Computed values

r²SCAN+rVV10 run on methyl-functionalized amorphous SiO2 (model of SiOCH) with 2.8 Si-CH3/nm² and 1.4 OH/nm², tricarbonyl(trimethylenemethane)ruthenium adsorbed, 1.45 nm² cell (remark: not checked against measurements; one patch of a glass that a learned potential made; the slab may have a lower form) finished: molecular ΔE_ads (negative for binding) = -0.62 eV
HSE06 on r²SCAN geometries run on reduced-density amorphous InGaZnO4 (ρ = 4.75 g cm⁻³), H atom (of a hydroxyl; nearest O at 1.006 and 1.58 Å; its O has Ga at 1.82 Å (which has 4 O), In at 2.24 Å (6 O)) at interstitial H (charge -1; as a hydroxyl; nearest metals Ga at 2.4 Å, In at 2.5 Å, In at 2.6 Å, In at 2.8 Å and Ga at 3.0 Å) (remark: such values missed their lab check, which had only other elements; a learned potential made the glass; it may ionize in a larger cell; metals trap two of the electrons, and in HSE06 such forms are almost never as stable as charge +1) finished: ²H quadrupolar coupling constant (C_Q) = 0.171 MHz, EFG asymmetry parameter η = 0.06